At the r²SCAN+D4 level, a neutral S vacancy (next to 1 Cd and 3 Zn) in CdZn2S2Te (P3m1) (24-atom cell, from the pure elements) shows a defect formation enthalpy ΔHf of 3.55 eV. At the PET-MAD-S 1.6 (machine-learned potential) level, Ba₂AgHg₃Ga₆ (P6̄m2, #187) shows a ΔHf of -0.24 eV/atom. At the rev-vdW-DF2 level, a sheet of AgSCO3F3 (R-3) (1 layer) shows a cleavage energy of 0.10 J m-2. At the DFT (r2SCAN) level, Zr3Co2Ag (P4/mmm) (remark: doubtful) shows a unit-cell edge length c of 10.41 Å.